Q: What does harmonic transition-state theory on r²SCAN+rVV10//rev-vdW-DF2 give for the reaction Ru(EtCp)(dmpd)* → Ru(cyclo[C(CHCH3)CHCHCHCH])(dmpd)* + H* on Ru(0001) precovered with 5.0 O per nm² (1.59 nm² cell, dmpd: 2,4-dimethylpentadienyl) (remark: the same calculation in rev-vdW-DF2 missed its lab check on clean surfaces' barriers; the barrier may be too high, as the path starts above the reactants' lowest state; any barrier to entering the layer is left out; may be too fast, as any rise to the separated fragments isn't counted)?
A: The log10 of the reaction probability per collision from the gas (300 °C, if the layer doesn't block it) is 0.0.

Q: What does harmonic transition-state theory on r²SCAN+rVV10//rev-vdW-DF2 give for the reaction Mo(CH2CHCH2)Cp(CO)2* → MoCp(CO)2* + CH2CHCH2* on Mo(110) precovered with 4.6 H per nm² (1.75 nm² cell) (remark: the same calculation in rev-vdW-DF2 missed its lab check on clean surfaces' barriers; only an estimate, as no saddle converged; may be too fast, as any rise to the separated fragments isn't counted)?
A: The log10 of the reaction probability per collision from the gas (300 °C, if the layer doesn't block it) is 0.0.